DFT results

r2SCAN run on Ga3CuY (space group I-4m2, No. 119) finished: volumetric mass density = 6.86 g cm⁻³, energy above the convex hull of competing phases = 9 meV/atom, atomisation energy per atom = 3.84 eV atom⁻¹, total density of states (TDOS) at EF = 0.20 per eV per atom